Calculated properties

Formula & Symmetry & Theory & Volume [Å³/atom] \\
\hline
AlIn2P2As & I-4m2 & DFT-PBE & 25.3 \\